Ba2Pt3 (P-3m1, #164)
functional: DFT (r2SCAN)
formation energy: -0.65 eV per atom

RbZn4P3 (R-3m, #166)
functional: hybrid DFT (HSE06)
formation energy: -0.38 eV per atom

Nb6Mo5Ru (Immm, #71)
functional: DFT (r2SCAN)
formation energy: -0.19 eV per atom

Sr5Sn2P6 (Pbam)
functional: r²SCAN+rVV10
formation energy: -1.05 eV per atom

α-yttrium disilicate (P-1, #2)
functional: DFT (r2SCAN)
formation energy: -3.50 eV per atom

SrIr2Si2 (I4/mmm)
functional: revTPSS
formation energy: -0.86 eV per atom

ordered TlTe0.75Se0.25 (I4/mcm, #140)
functional: r²SCAN+rVV10
formation energy: -0.28 eV per atom

Sr3Rh4Si4 (I-43m, #217)
functional: DFT (r2SCAN)
formation energy: -0.86 eV per atom

ScAl2Ge (I4/mmm, #139)
functional: DFT (r2SCAN)
formation energy: -0.44 eV per atom

Ca3Bi2Te6 (R-3m)
functional: r²SCANh
formation energy: -1.18 eV per atom

LaHCl2 (P63/mmc)
functional: rev-vdW-DF2
formation energy: -1.99 eV per atom

delafossite copper aluminum oxide (R-3m, #166)
functional: hybrid DFT (HSE06)
formation energy: -2.19 eV per atom

magnesium orthotitanate (Mg2TiO4) (P4122, #91)
functional: DFT (r2SCAN)
formation energy: -3.18 eV per atom
expt.: Mg2TiO4 (Fd-3m): formation enthalpy -2164 kJ/mol (298 K)

Ba10Bi4O3 (I4/mmm, #139)
functional: r²SCAN+rVV10
formation energy: -1.74 eV per atom

RbZnCl3 (Cmc21, #36)
functional: r²SCAN+rVV10
formation energy: -1.81 eV per atom

ilmenite-type sodium niobate
functional: DFT (r2SCAN)
formation energy: -2.74 eV per atom
expt.: NaNbO3 (Pbcm): formation enthalpy -1315.9 kJ/mol (298 K)

CuBS2 (I-42d)
functional: r²SCAN+rVV10
formation energy: -0.46 eV per atom

aluminum oxyfluoride (AlOF) (Pnma, #62)
functional: r²SCAN+rVV10
formation energy: -3.53 eV per atom

K2ZnSi2O6 (C2221, #20)
functional: DFT (r2SCAN)
formation energy: -2.58 eV per atom

ordered MgSe0.5S0.5 (P-4m2, #115)
functional: r²SCAN+rVV10
formation energy: -1.54 eV per atom

rock salt tin antimonide
functional: r²SCAN+rVV10
formation energy: -0.01 eV per atom

Zr4CuAs (I422, #97)
functional: DFT (r2SCAN)
formation energy: -0.61 eV per atom

Ba4Sn2Bi5 (I4/mmm, #139)
functional: r²SCAN+rVV10
formation energy: -0.57 eV per atom

ZnBe2Se3 (Cc, #9)
functional: r²SCAN+rVV10
formation energy: -0.89 eV per atom

strontium lutetium oxide (SrLu2O4) (Cmcm, #63)
functional: PBE0
formation energy: -3.42 eV per atom

Ba3GeO4 (Pmn21, #31)
functional: r²SCANh
formation energy: -2.45 eV per atom

Tl3TaO4 (P63/m, #176)
functional: r²SCANh
formation energy: -1.80 eV per atom

Ta6Fe7 μ phase
functional: DFT (r2SCAN)
formation energy: -0.09 eV per atom

Ca3NF3 (Pm-3m, #221)
functional: r²SCAN+rVV10
formation energy: -3.12 eV per atom

BaCrReO6 (P312, #149)
functional: DFT (r2SCAN)
formation energy: -2.36 eV per atom

sodium aurate (NaAuO2) (Cmcm, #63)
functional: DFT (r2SCAN)
formation energy: -0.85 eV per atom

LiCa3Ni (Pnma, #62)
functional: DFT (r2SCAN)
formation energy: 0.01 eV per atom